First-principles data

1. TiTaCo6 (P4/mmm), +3% biaxial strain in the (100) plane: MACE-MPA-0 (machine-learned potential) energy relative to the unstrained cell 14.38 meV/atom, mean in-plane stress, positive in tension 5.756 GPa
2. monoclinic KNaH2S2 (Pm, No. 6), -1.5% equibiaxial strain in (001), other strain components zero: r²SCAN energy relative to the unstrained cell 1.245 meV/atom, mean in-plane stress, positive in tension -0.696 GPa
3. monoclinic ScGaAl6N8 (C2/m, No. 12), +1.5% equibiaxial strain in (100), other strain components zero: PET-OMat-S (machine-learned potential) energy relative to the unstrained cell 6.357 meV/atom, mean in-plane stress, positive in tension 7.144 GPa
4. tetragonal FePd6Au (P4/mmm, No. 123), +1.5% (110) biaxial strain: EAM (force field) energy relative to the unstrained cell 5.015 meV/atom, mean in-plane stress, positive in tension 3.609 GPa
5. W3MoGe2Si6 (C2/m), -3% biaxial strain in the (100) plane, other dimensions held: PET-OMat-S (machine-learned potential) energy relative to the unstrained cell 42.24 meV/atom, mean in-plane stress, positive in tension -17.46 GPa
6. HfSnS2Se2, isolated sheet, -1.5% in-plane uniaxial strain perpendicular to the shortest lattice vector: PBEsol energy relative to the unstrained cell 1.688 meV/atom, uniaxial stress, positive in tension -0.908 N/m
7. orthorhombic AgInSeTe (I212121, No. 24), -1.6% (001) biaxial strain: PBE energy relative to the unstrained cell 1.915 meV/atom, mean in-plane stress, positive in tension -0.601 GPa
8. hexagonal Hf4AlN3 (P63/mmc, No. 194), +0.5% (0001) biaxial strain: PET-OMAD-S (machine-learned potential) energy relative to the unstrained cell 0.685 meV/atom, mean in-plane stress, positive in tension 1.621 GPa
9. Cd5ZnO6 (P-3m1), +3% biaxial strain in the (0001) plane: PBEsol+D3 energy relative to the unstrained cell 13.31 meV/atom, mean in-plane stress, positive in tension 5.644 GPa
10. orthorhombic TiSn3O8 (Immm, No. 71), -4.5% uniaxial deformation along [100]: rigid-ion Morse (force field) energy relative to the unstrained cell 28.86 meV/atom, uniaxial stress, positive in tension -18.07 GPa
11. trigonal BaCd2P2 (P-3m1, No. 164), +0.5% (11-20) biaxial strain: PET-OMAD-S+D3(BJ) (machine-learned potential) energy relative to the unstrained cell 0.426 meV/atom, mean in-plane stress, positive in tension 0.576 GPa
12. trigonal Al2NP (P3m1, No. 156), +2.4% (10-10) biaxial strain: LDA energy relative to the unstrained cell 11.93 meV/atom, mean in-plane stress, positive in tension 5.447 GPa
13. WMo2 (C2/m), +1.8% shear strain between [010] and [001]: EAM (force field) energy relative to the unstrained cell 2.249 meV/atom, shear stress 2.531 GPa
14. triclinic SnGeS3Se (P1, No. 1), +3% equibiaxial strain in (001), other strain components zero: rSCAN energy relative to the unstrained cell 4.546 meV/atom, mean in-plane stress, positive in tension 0.862 GPa
15. trigonal Hf5NbN6 (P-3m1, No. 164), +0.5% (0001) biaxial strain: PET-OMAD-S (machine-learned potential) energy relative to the unstrained cell 0.743 meV/atom, mean in-plane stress, positive in tension 2.109 GPa
16. trigonal CdSiNSb (P3m1, No. 156), +1.5% uniaxial deformation along [1-100]: PW91 energy relative to the unstrained cell 1.447 meV/atom, uniaxial stress, positive in tension 1.441 GPa